Calculated properties

We ran HSE06 hybrid DFT on Hf3CO2 in Immm and found that its lowest zone-center optical phonon frequency (negative if imaginary) is 81.80 cm⁻¹. We ran DFT (PBEsol) on In3GaSbAs3 in Amm2 (+3.6% biaxial strain in the (100) plane) and found that its lowest zone-center optical phonon frequency (negative if imaginary) is 43.46 cm⁻¹. When MgLaNi2Sb2 in P-3m1 (on the lattice of MgLaNi2As2) is calculated with SevenNet-0 (machine-learned potential), the lowest zone-center optical phonon frequency (negative if imaginary) is 87.51 cm⁻¹. We ran DFT (PBEsol) on CaYZn2Ga4 in Amm2 and found that its lowest zone-center optical phonon frequency (negative if imaginary) is 80.55 cm⁻¹.